Calculated properties

Formula; Case; Method; Remark; Apparent activation energy relative to the gas-phase reactant [eV]
CH₃CH₂I* → CH₂CH₂I* + H* on Rh(111) precovered with 3.0 CH₂CHCH₂/nm²; 1.01 nm² cell; optB88-vdW//rev-vdW-DF2; "the same calculation in rev-vdW-DF2 missed its lab check on clean surfaces' barriers; any barrier to entering the layer is left out"; 0.15
dissociation of adsorbed Al(C₂H₅)₃ into adsorbed Al(C₂H₅)₂ and C₂H₅ on the Al/Rh-terminated RhAl(110) surface bearing 9.9 F atoms per nm²; 1.01 nm² cell; r2SCAN+rVV10//rev-vdW-DF2; "the same calculation in rev-vdW-DF2 missed its lab check on clean surfaces' barriers; the layer has a lower arrangement that the search missed; the surface itself rearranges; counts from the reactant's rearranged layer; the top may be too high, as its layer is in a higher form than the reactant's; the search may have missed a lower arrangement of the layer; may include a further rebuilding of the surface; any barrier to entering the layer is left out"; -2.46
CH₃CH(CH₃)OH(ad) → CH₃C(CH₃)OH(ad) + H(ad) on EtCp/Ir(111) (EtCp precoverage 1.9 × 10¹⁴ cm⁻²); 1.61 nm² cell; optB88-vdW//rev-vdW-DF2; "the same calculation in rev-vdW-DF2 missed its lab check on clean surfaces' barriers; any barrier to entering the layer is left out"; 0.05
reaction Ru(hfac)2(CO)2* → Ru(hfac)(CO)2* + hfac* on Ru(0001) precovered with 23.9 B per nm²; 1.59 nm² cell, hfac: hexafluoroacetylacetonate; RPBE//rev-vdW-DF2; "the surface itself rearranges; the search may have missed a lower arrangement of the layer; only an estimate, as no saddle converged"; 1.78
reaction Cu(hfac)(cod)* → Cu(CF3C(O)CC(CF3)O)(cod)* + H* on Al-terminated θ-CuAl2(001) precovered with 21.9 Cu per nm²; 1.83 nm² cell, cod: 1,5-cyclooctadiene, hfac: hexafluoroacetylacetonate; r2SCAN+rVV10//rev-vdW-DF2; "the same calculation in rev-vdW-DF2 missed its lab check on clean surfaces' barriers; the barrier may be far too high, as the path may not begin at the reactant's lowest pose; counts from the reactant's rearranged layer; the top may be too high, as its layer is in a higher form than the reactant's; the layer is metastable"; -1.45
dissociation of adsorbed SiH₃N(CH₃)₂ into adsorbed N(CH₃)₂ and SiH₃ on mixed Co/Si-terminated CoSi(100) precovered with 20.5 cobalt atoms per nm²; 1.17 nm² cell; r2SCAN+rVV10//rev-vdW-DF2; "the same calculation in rev-vdW-DF2 missed its lab check on clean surfaces' barriers; the energy of spin polarization is rev-vdW-DF2's; only an estimate, as no saddle converged; the slab's lower magnetic state isn't used; a reactant or product has no intact minimum"; -2.42
surface reaction SiH₂I₂* → SiHI₂* + H* on silicon-terminated tetragonal WSi₂(112) precovered with 6.4 CH/nm²; 1.24 nm² cell; RPBE//rev-vdW-DF2; "the surface itself rearranges; the layer rearranges into a higher form than its reference, and a lower one may exist; any barrier to entering the layer is left out; the saddle is mainly another motion than the bond's breaking"; 1.06
elementary step CH₃CH₂OH* → CH₃CH₂O* + H* on Mo(110) precovered with 2.3 cyclopentadienyl groups per nm²; 1.75 nm² cell; r2SCAN+rVV10//rev-vdW-DF2; "the same calculation in rev-vdW-DF2 missed its lab check on clean surfaces' barriers; any barrier to entering the layer is left out"; -0.61